Simulation summary

When Sc<sub>8</sub>PdAg<sub>2</sub> (C2/m, no. 12) is calculated with r2SCAN, the Sc 3d orbital occupancy per atom is 1.9, the Sc 3d-band center vs. E<sub>F</sub> (occupied states) is -1.25 eV, the Pd 4d orbital occupancy per atom is 9.2, the Pd 4d-band center vs. E<sub>F</sub> (occupied states) is -3.90 eV, the Ag 4d orbital occupancy per atom is 9.7 and the Ag 4d-band center vs. E<sub>F</sub> (occupied states) is -5.52 eV.
We ran r²SCAN+rVV10 on C<sub>13</sub>H<sub>12</sub>Br<sub>2</sub>N<sub>2</sub>OZn (P-1, no. 2) and found that its C 2p orbital occupancy per atom is 2.8, its VBM-referenced center of mass of the occupied C 2p partial DOS is -4.70 eV, its O 2p orbital occupancy per atom is 4.6, its VBM-referenced center of mass of the occupied O 2p partial DOS is -3.45 eV, its Br 4p orbital occupancy per atom is 5.7 and its VBM-referenced center of mass of the occupied Br 4p partial DOS is -0.90 eV.
We ran r2SCAN on GaPO2S2 (P1) and found that its Ga 4s orbital occupancy per atom is 0.7, its VBM-referenced center of mass of the occupied Ga 4s partial DOS is -7.80 eV, its Ga 4p orbital occupancy per atom is 1.0, its VBM-referenced center of mass of the occupied Ga 4p partial DOS is -4.67 eV, its P 3p orbital occupancy per atom is 1.4 and its VBM-referenced center of mass of the occupied P 3p partial DOS is -5.73 eV.
When Sc<sub>8</sub>Au<sub>2</sub>C<sub>3</sub>N<sub>3</sub> (P-3m1, no. 164) is calculated with r2SCAN, the Sc 3d orbital occupancy per atom is 1.7, the Sc 3d-band center vs. E<sub>F</sub> (occupied states) is -2.72 eV, the Au 5d orbital occupancy per atom is 9.7, the Au 5d-band center vs. E<sub>F</sub> (occupied states) is -5.05 eV, the C 2p orbital occupancy per atom is 3.4 and the C 2p-band center vs. E<sub>F</sub> (occupied states) is -1.53 eV.
When ScZrCS (P-6m2) is calculated with r2SCAN, the Sc 3d orbital occupancy per atom is 1.8, the Sc 3d-band center vs. E<sub>F</sub> (occupied states) is -3.03 eV, the Zr 4d orbital occupancy per atom is 2.9, the C 2p orbital occupancy per atom is 3.4, the C 2p-band center vs. E<sub>F</sub> (occupied states) is -2.82 eV and the S 3p orbital occupancy per atom is 4.7.
When CsHTe (Amm2, no. 38) is calculated with r²SCAN+rVV10, the Te 5p orbital occupancy per atom is 4.8 and the VBM-referenced center of mass of the occupied Te 5p partial DOS is -1.43 eV.
When PtIn<sub>6</sub>Ge<sub>2</sub> (P-62m, no. 189) is calculated with r2SCAN, the Ge 4s orbital occupancy per atom is 1.5, the Ge 4s-band center vs. E<sub>F</sub> (occupied states) is -8.09 eV, the Ge 4p orbital occupancy per atom is 2.8 and the Ge 4p-band center vs. E<sub>F</sub> (occupied states) is -3.15 eV.
We ran r2SCAN on LaIr<sub>2</sub>GaSi (P4/nmm, no. 129) and found that its Ga 4s orbital occupancy per atom is 1.1, its Ga 4s-band center vs. E<sub>F</sub> (occupied states) is -6.95 eV, its Ga 4p orbital occupancy per atom is 2.0, its Ga 4p-band center vs. E<sub>F</sub> (occupied states) is -3.80 eV, its Si 3p orbital occupancy per atom is 2.8 and its Si 3p-band center vs. E<sub>F</sub> (occupied states) is -4.33 eV.